Computed values

Within PBEsol ΔSCF on r²SCAN geometries, Al on C's site next to O on C's site in C (Fd-3m) (charge -1, atom: O with 2 C at 1.40 Å and 1 Al at 1.67 Å, part of the defect) (remark: such values missed their lab check) is found to have an O 1s core-level binding energy shift relative to interstitial O in charge state 0 of 0.39 eV.